formula	symmetry	system	method	remark	result
3R-MoS2	R3m, No. 160	In on the Mo site, best-case growth conditions for incorporation, μ_In = -1.93 eV and μ_Mo = -2.97 eV with the elemental standard states as zero	r2SCAN+rVV10 with HSE06 band edges	not checked against measurements	E_f(q = +2, EF = E_VBM) 4.77 eV; E_f(q = 0, EF = E_VBM) 4.12 eV; E_f(q = -1, EF = E_VBM) 4.59 eV; E_f(q = -2, EF = E_VBM) 5.53 eV; E_f(q = -3, EF = E_VBM) 6.94 eV; E_form (EF at midgap) 3.88 eV
Ta2N	P-31m, No. 162	H interstitial defect, ground-state site, H source gas: H2	r2SCAN+rVV10 on rescaled r2SCAN geometries	not checked against measurements	solution energy E_sol excluding zero-point energy 0.24 eV; energy of solution corrected for zero-point vibrations using r2SCAN frequencies 0.23 eV
CF4 adsorbed on the (0001) face of β-Si3N4 carrying 6.0 × 10¹⁴ cm⁻² NH2 and 6.0 × 10¹⁴ cm⁻² NH	-	0.67 intact molecules per nm²	HSE06-D3//r2SCAN+rVV10	not checked against measurements	E_slab+ads − E_slab − E_ads,free -0.14 eV
amorphous InGaZnO4 of low density (5.24 g/cm³)	-	hydroxyl's O at interstitial H (charge +1)	r2SCAN with a full core hole	such values missed their lab check; a learned potential made the glass; some sites aren't minima in HSE06; some sites include a lasting rearrangement of the glass	mean O K-edge absorption threshold energy over the 3 sites coordinated to 1 In and 1 Ga (defined at 0.25 Mb, 1 eV broadening, energy axis calibrated on the measured ZnO peak) 533.39 eV; mean O K-edge absorption threshold energy over the 3 sites coordinated to 1 In and 2 Zn (defined at 0.25 Mb, 1 eV broadening, energy axis calibrated on the measured ZnO peak) 533.57 eV; centre of gravity of the oxygen K-edge absorption spectrum over 528–548 eV, with 1 eV broadening and calibration to the measured peak of ZnO, averaged across 16 sites 539.29 eV; min E_centroid across 16 sites for O K-edge XAS (528–548 eV, 1 eV broadening, calibrated on the measured ZnO peak) 538.93 eV; highest O K-edge XAS centroid among 16 sites (528–548 eV window, 1 eV broadening, aligned to the experimental peak of ZnO) 539.75 eV; 1-standard-deviation spread in the center of gravity of the O K-edge absorption spectrum over 16 sites 0.25 eV